Calculated properties

compound & space group & theory & absorption of a small sphere in water (400 to 700 nm) [μm²/μm³] & absorption of a small sphere in water (700 to 1350 nm) [μm²/μm³] \\
\hline
beta1-Ni₃Si & - & r²SCAN & 16 & 2.2 \\
LaInGe & Cmcm & r²SCAN & 13 & 4.0 \\
nickel tin antimonide Ni₅SnSb & #123 & r²SCAN & 23 & 3.8 \\
Hf₂Zn₂Sn intermetallic & #65 & r²SCAN & 13 & 4.1 \\
Mg₄AuSn₃ intermetallic & #123 & r²SCAN & 10 & 1.2 \\
titanium gold gallium nitride Ti₄AuGaN₂ & #187 & r²SCAN & 15 & 4.4 \\
calcium platinum aluminum arsenide Ca₂Pt₇AlAs₃ & #119 & r²SCAN & 18 & 4.2 \\
Rh₅IrIn₆ intermetallic & #10 & r²SCAN & 19 & 6.9 \\
SrCoGa₄ intermetallic & #51 & r²SCAN & 13 & 4.0 \\
Sc₆Rh₅ intermetallic & #71 & r²SCAN & 20 & 5.7 \\
copper zinc germanide Cu₁₂Zn₃Ge & #123 & r²SCAN & 27 & 1.4 \\
Ca₃Mg₂In₃ intermetallic & #71 & r²SCAN & 16 & 5.0 \\
SrMgAl2 & Cmcm & r²SCAN & 14 & 4.1 \\
Sc₂Ga₃Al intermetallic & #194 & r²SCAN & 10 & 4.6 \\
Cu12GaAl3 & P4/mmm & r²SCAN & 24 & 0.94 \\
Ti₆V₇ intermetallic & #166 & r²SCAN & 11 & 3.9 \\